crystal, space group, method, RPA contraction [%]
CsAg, Pm-3m, derived from r2SCAN and from the RPA on the volume (on r2SCAN's orbitals), 2.6
vacancy-ordered double perovskite Cs2SnCl6, Fm-3m, derived from r2SCAN and from the RPA on the volume (on r2SCAN's orbitals), 5.1
AgAlI4, I-4, derived from r2SCAN and from the RPA on the volume (on r2SCAN's orbitals), 7.0